Task: estimate the HSE06 result for Na3Cr3TiSe8 in No. 166.
Answer: calculated E_gap 1.07 eV

Task: estimate the HSE06 result for NaSr2MnH6 in No. 225.
Answer: calculated E_gap 3.07 eV

Q: What does r2SCAN+rVV10 give for C23H13Cl2NO in No. 2?
A: The calculated minimum vertical gap between the valence and conduction bands is 1.75 eV.

Q: What does r2SCAN shifted to the HSE06 gap give for KNa2H3 in No. 164?
A: The lowest photon energy with direct absorption coefficient α_dir ≥ 1 μm⁻¹ is 4.59 eV, the calculated E_onset − Eg is 0.05 eV, the lowest photon energy with direct absorption coefficient α_dir ≥ 10 μm⁻¹ is 5.03 eV, the α_direct at λ = 589 nm is 0.00 per μm and the maximum theoretical PV efficiency for a 0.5-micrometer-thick absorber (direct absorption only) is 0.0 %.

Q: What does r2SCAN+rVV10 give for BaSrMnTe3 in No. 63?
A: The nearest-neighbour Mn–Te distance is 2.71 Å, the nearest-neighbour Sr–Te distance is 3.26 Å and the nearest-neighbour Ba–Te distance is 3.53 Å.

Q: What does HSE06 give for CsCdP3O9 in No. 62?
A: The calculated E_gap is 6.42 eV.

Task: estimate the r2SCAN shifted to the HSE06 gap result for Rb2LaReN4 in I-4.
Answer: ordinary refractive index at 589 nm 2.42 and refractive index for 589 nm light polarised parallel to the c-axis 2.35

Task: estimate the HSE06 result for Rb2IrTe3O12 in No. 12.
Answer: max. abs. magnetic moment per Ir atom (within atomic spheres) 0.50 Bohr magnetons

Q: What does r2SCAN + SOC give for RbPbIF2 in No. 63?
A: The valence-band spin splitting Δv is 0.00 meV, the valence-band spin-splitting coefficient α is 0.00 eV Å, the spin-orbit-induced spin splitting in the conduction band is 0.00 meV and the linear spin-splitting coefficient of the conduction band is 0.00 eV Å.

Task: estimate the r2SCAN+rVV10 result for Na2CePaSe4 in No. 10.
Answer: mean atomic volume 26.6 Å³ per atom

Task: estimate the r²SCAN result for YPd3Cu8 in No. 156.
Answer: product of resistivity and electron mean free path along the least favourable axis 20.8 ×10⁻¹⁶ Ω m²

Q: What does r²SCAN give for Hf2Pt2Cu2InAl in No. 115?
A: The ε2^inter(0.5 eV) is 3.9, the ε2^inter(0.75 eV) is 1.8, the ε2^inter(1 eV) is 15, the ε2^inter(1.25 eV) is 41, the ε2^inter(1.5 eV) is 34 and the ε2^inter(2 eV) is 15.

Task: estimate the r2SCAN+U result for Mg2NiO4 in No. 74.
Answer: hydrostatic pressure coefficient of the energy gap -0.1 meV/GPa, calculated ∂Eg/∂(ln V) 0.02 eV, calculated direct band gap deformation potential ∂Eg,dir/∂ln V -0.67 eV and incompressibility K 160 GPa

Q: What does r2SCAN+U give for AgCoMnCl6 in No. 163?
A: The avg. Bader charge (Ag) is 0.79 e, the avg. Bader charge (Co) is 1.28 e, the avg. Bader charge (Mn) is 1.54 e and the avg. Bader charge (Cl) is -0.60 e.

Q: What does r²SCAN give for hexagonal BaVSe3?
A: The abs(CQ) for V is 0.474 MHz, the highest V NQR frequency is 0.101 MHz, the main component Vzz of the EFG tensor at Se is -5.81 ×10²¹ V/m² and the EFG asymmetry (Se) is 0.00.

Task: estimate the r2SCAN+rVV10 result for Rb3Bi5Cu2S10 in No. 58.
Answer: G 21.3 GPa, Young's modulus (Y) 53.9 GPa, Poisson's ratio σ 0.26, crystal density 5.56 g cm⁻³, incompressibility K 37.4 GPa and universal anisotropy 0.35

Q: What does r2SCAN+rVV10 give for C14H16MgN2O12 in P-1?
A: The average Bader volume of N is 6.3 Å3, the average Bader volume of H is 3.9 Å3, the average Bader volume of Mg is 4.6 Å3, the average Bader volume of C is 10.0 Å3 and the average Bader volume of O is 16.2 Å3.

Task: estimate the r²SCAN result for Ti2CuH2 in No. 139.
Answer: ε2^inter(0.5 eV) 50, ε2^inter(0.75 eV) 38, ε2^inter(1 eV) 31, ε2^inter(1.25 eV) 28, ε2^inter(1.5 eV) 23 and ε2^inter(2 eV) 15

Q: What does r²SCAN give for Rb4Cd2PbGe in No. 38?
A: The energy above the hull (EAH) is 2 meV/atom, the crystal binding energy relative to isolated atoms is 1.70 eV per atom, the crystal density is 4.36 g cm⁻³ and the heat of formation with spin-orbit effects included is -0.230 eV per atom.

Task: estimate the r²SCAN result for Ni3RhAs8 in No. 10.
Answer: calculated E_gap 0.00 eV

Q: What does r²SCAN give for BaMnGa3 in No. 221?
A: The highest spin moment in any atom-centred sphere is 2.50 Bohr magnetons.

Task: estimate the r2SCAN+rVV10 shifted to the HSE06 gap result for MgGeBr4 in No. 166.
Answer: ordinary refractive index at 589 nm 2.29 and refractive index for 589 nm light polarised parallel to the c-axis 2.23

Task: estimate the r²SCAN result for Hf3Pd2Al4 in No. 12.
Answer: product of resistivity and electron mean free path along the least favourable axis 23.0 ×10⁻¹⁶ Ω m²

Q: What does r²SCAN give for TiMoSi4 in No. 12?
A: The DOS at the Fermi level is 0.30 per eV per atom.